Calculated properties

Formula  Symmetry  Case  measured  Theory  Remark  Result
Pd2Ta (001) surface  I4/mmm  12.5 Å film  -  PET-MAD-S 1.6 (machine-learned potential)  -  E_surf 2.00 J/m²
In4Sb3P  P-43m  -  -  r2SCAN meta-GGA  -  Voigt–Reuss–Hill shear modulus 23.89 GPa; VRH-averaged elastic modulus E 61.40 GPa; energy of mixing ΔE_mix (reference states: InP and InSb, both in space group F-43m) 37.28 meV per atom; Poisson's ratio (Voigt–Reuss–Hill average) 0.285; HV (empirical estimate) 3.608 GPa; isotropic aggregate VP 3.822 km s⁻¹
Ni2CoRu  R-3m  -  -  DFT (PBEsol)  -  near-Fermi-level density of states (DOS, window half-width ≈ 0.2 eV) 1.351 states/eV per atom; average vF 2.860 10⁵ m/s; spin polarisation near the Fermi level -34.21 %; Voigt–Reuss–Hill shear modulus 120.8 GPa; VRH-averaged elastic modulus E 312.8 GPa; C11 448.7 GPa
FrPbCO3F  P-6m2  neutral Fr vacancy, 28-atom cell, from the pure elements  -  r2SCAN meta-GGA  -  defect formation energy 4.98 eV
Ga3PdCa3Ge2  P31m  neutral Pd(Ge), 54-atom cell, from the pure elements  -  vdW-DF-cx  doubtful: it includes the strain energy of another functional's geometry  defect formation energy -0.16 eV
rubidium hydrosulfide (010) surface  P21/m  5.0 Å film  -  evGW0@r²SCAN  doubtful  theoretical VBM–CBM gap 6.75 eV
AgCuInGaSe4  I-4  -  -  r²SCAN-L  -  theoretical highest occupied to lowest unoccupied eigenvalue gap 0.187 eV
Pb4CaS5  Immm  neutral V(Pb) (site 1 of 2), 30-atom cell  -  r2SCAN meta-GGA  -  theoretical widest DOS gap near the Fermi level EF 1.399 eV; theoretical highest occupied to lowest unoccupied eigenvalue gap 0.000 eV
SrCaGe  P4/nmm  (100) surface, 7.3 Å film  -  r2SCAN meta-GGA  -  E_surf 0.72 J/m²
Pd4PtNb (100) surface  Cmmm  7.8 Å film  -  rev-vdW-DF2  -  vacuum work function 5.05 eV
RhAgTe4  P2/m  Cu substituting for Ag, 1 in 4  -  HISS  -  near-Fermi-level density of states (DOS, window half-width ≈ 0.4 eV) 0.229 states/eV per atom
Hf4Sb2AsP (11-20) surface  P-3m1  9.5 Å film  -  r2SCAN meta-GGA  -  mean NN distance 2.612 angstrom; slab thickness between the outermost nuclei 8.345 angstrom; shortest interatomic distance 2.453 angstrom
SiN2  Pa-3  Au(Si), 1 in 8  -  BLYP  doubtful: it includes the strain energy of another functional's geometry  energy of substitution 7.77 eV
AlB2-type manganese diboride  -  Cd(Mn), 1 in 8  -  HSE06 hybrid DFT  -  energy of substitution 3.90 eV
Ni2CaSiAs  I4mm  neutral V(Ni), 25-atom cell  -  HSE03  -  near-Fermi-level density of states (DOS, window half-width ≈ 0.4 eV) 0.445 states/eV per atom
TeSe2  C2  -  -  HISS  -  theoretical widest DOS gap near the Fermi level EF 1.520 eV; theoretical highest occupied to lowest unoccupied eigenvalue gap 1.520 eV
IrMnMoSi  F-43m  -  -  TM  doubtful  near-Fermi-level density of states (DOS, window half-width ≈ 0.2 eV) 0.307 states/eV per atom; average vF 3.495 10⁵ m/s; spin polarisation near the Fermi level 37.10 %; largest local magnetic moment (spin contribution) 2.606 Bohr magnetons
SnCaSr (110) surface  F-43m  10.9 Å film  -  r2SCAN meta-GGA  -  E_surf 0.61 J/m²
Na2NiH4  I4/mmm  -  -  HSE06 hybrid DFT  -  near-Fermi-level density of states (DOS, window half-width ≈ 0.4 eV) 0.130 states/eV per atom
Mg7NaC12  P-1  far pair  -  mBEEF  doubtful: the cells may be in different spin or electronic states, so their differences needn't come from the stated change  theoretical widest DOS gap near the Fermi level EF 1.970 eV
L12 Pd3Ti  Pm-3m  Ga(Ti), 1 in 8  -  HSE06 hybrid DFT  doubtful  near-Fermi-level density of states (DOS, window half-width ≈ 0.4 eV) 0.142 states/eV per atom
HfTa3C2  P-3m1  Na substituting for Hf, 16.7% Na  -  DFT-LDA  -  near-Fermi-level density of states (DOS, window half-width ≈ 0.4 eV) 0.529 states/eV per atom
monoclinic GaTe  C2/m  -  band gap = 1.66 eV (layered, 300 K)  HSE06+D3(BJ)  -  theoretical widest DOS gap near the Fermi level EF 1.536 eV; theoretical highest occupied to lowest unoccupied eigenvalue gap 1.536 eV
Co5Mn (110) surface  P4/mmm  10.3 Å film  -  r2SCAN meta-GGA  doubtful  vacuum work function 4.35 eV